According to DFT-PBE, NaCu7O4 in C2/m has a crystallographic density Dx of 5.174 g/cm^3, a mean distance to the closest neighbouring atom of 1.890 Å, a lattice constant a of 6.351 Å, a unit-cell edge length b of 6.062 Å and a lattice parameter c of 8.898 Å.